Simulation summary

r²SCAN+rVV10 predicts that Pu<sub>3</sub>K<sub>3</sub>SbSe<sub>8</sub> in R-3m has a plasma frequency of 0.27 eV, a rms Fermi velocity of 0.32 ×10⁵ m/s, a resistivity times mean free path of 322 ×10⁻¹⁶ Ω m², a lowest plasma frequency of 0.10 eV, a highest plasma frequency of 0.32 eV and a resistivity times mean free path along best axis of 230 ×10⁻¹⁶ Ω m².

r2SCAN meta-GGA predicts that Rh<sub>2</sub>MgY<sub>6</sub> in Immm has a plasma frequency of 1.57 eV, a rms Fermi velocity of 1.57 ×10⁵ m/s, a resistivity times mean free path of 34.7 ×10⁻¹⁶ Ω m², a lowest plasma frequency of 1.16 eV, a highest plasma frequency of 1.98 eV and a resistivity times mean free path along best axis of 22.9 ×10⁻¹⁶ Ω m².

r2SCAN meta-GGA gives Zn<sub>7</sub>Ru in Fm-3m a plasma frequency of 5.04 eV, a rms Fermi velocity of 5.42 ×10⁵ m/s, a resistivity times mean free path of 11.8 ×10⁻¹⁶ Ω m² and a spin polarisation of current of 12 %.

r2SCAN meta-GGA gives Au<sub>5</sub>La<sub>2</sub>Si<sub>3</sub> in Ibam a plasma frequency of 3.45 eV, a rms Fermi velocity of 4.84 ×10⁵ m/s, a resistivity times mean free path of 21.1 ×10⁻¹⁶ Ω m², a lowest plasma frequency of 3.36 eV, a highest plasma frequency of 3.55 eV and a resistivity times mean free path along best axis of 20.3 ×10⁻¹⁶ Ω m².